Formula & Symmetry & System & Functional & Result \\
\hline
Y-Cu-Zn-Ga compound Y$_4$CuZn$_2$Ga & No. 166 & - & r2SCAN+SOC & DOS within ~0.2 eV of E$_F$ 0.773 states/eV per atom \\
MgV5Ru6 & - & (001) film, about 13 Å thick ({110} on the underlying cubic axes) & AM05 & calculated bandgap 0.0 eV \\